First-principles data

r2SCAN gives IrAg2Zn5 in I4/mmm a principal EFG component Vzz at the Ir site of -5.13 ×10²¹ V/m², an asymmetry parameter of the electric field gradient at Ir of 0.00, an absolute value of the nuclear quadrupole coupling constant of iridium of 101 MHz and an Ir NQR frequency ν_NQR (highest line) of 50.6 MHz.
r2SCAN predicts that MnPd5Au2 in I4/mmm has an absolute value of the nuclear quadrupole coupling constant of gold of 125 MHz and an Au NQR frequency ν_NQR (highest line) of 63.7 MHz.